Calculated properties

compound; space group; system; method; electron work function [eV]; expt.
Sc₂RhAl; Fm3̄m; (110) face; r²SCAN; 3.28; -
Na₇Cd₂; P3̄m1; (101̄3) face; r²SCAN+rVV10; 2.67; -
TiCo₄Al₃; I4/mmm; (114) face; r²SCAN; 4.63; -
BaIn; Cmcm; (010) face; r²SCAN+rVV10; 2.23; -
NiIr3; I4/mmm; (213) surface; r²SCAN+rVV10; 5.18; -
Li₄YAs₂; R3̄m; (101̄7) face; GGA-PBEsol; 3.47; -
Ag₂Te₃; Fdd2; (100) face; r²SCAN+rVV10; 4.88; -
Zr4WN4; I4/m; (001) surface; r²SCAN; 2.92; -
Y₃Rh₄Hg; R3̄m; (101̄0) face; GGA-PBEsol; 3.54; -
Ti₆TaRh₅; Immm; (011) face; r²SCAN; 3.60; -
LaAg₁₀Al₂; Fmmm; (010) face; r²SCAN; 4.06; -
Sc4O; Cmce; (010) surface; GGA-PBEsol; 3.54; -
Y₄AsS₂; Cmcm; (001) face; r²SCAN; 3.07; -
In₈Sn; I4/mmm; (110) face; r²SCAN; 4.05; -
Hf₂NbSi₂; P4/mbm; (210) face; r²SCAN; 4.11; -
In₄Sb₃Se; I4/mmm; (105) face; r²SCAN+rVV10; 4.38; -
Ni₂ZnSi₂; P3̄m1; (022̄1) face, no spin; r²SCAN; 4.68; -
Ti2BN; Cmcm; (111) surface; r²SCAN; 3.60; -
MnIr₅; P2/m; (111) face; r²SCAN+rVV10; 5.37; -
ZrN; P63/mmc; (10-11) surface; r²SCAN; 3.07; ZrN (Fm-3m): work function 3.9 eV
Mn₃Co₃Ga₂; R3m; (112̄0) face; r²SCAN; 4.63; -
Y2SiTe; R-3m; (10-14) surface; r²SCAN+rVV10; 4.00; -
alpha-Pr; -; (101̄3) face; r²SCAN; 2.77; Pr (hexagonal, P63/mmc): work function 2.7 eV (photoelectric)
NiPt₂; Pnma; (210) face; r²SCAN; 5.23; -
Zr4Cu2In5; P2/m; (10-3) surface; r²SCAN; 3.99; -
ThSc4; Cmmm; (120) surface; r²SCAN; 3.44; -
B2 CoAl; -; (110) face; r²SCAN; 4.99; -
ZrNbGa; P6₃/mmc; (213̄0) face; r²SCAN; 4.08; -
TmLu₂Fe₉; R3̄m; (0001) face; r²SCAN; 3.09; -
MgTi₂O₄; Cmcm; (130) face; r²SCAN+rVV10; 1.99; -
SrSc₂O₂; I4/mmm; (103) face; r²SCAN+rVV10; 2.95; -
Pt₈Zn; I4/mmm; (411) face; r²SCAN; 5.42; -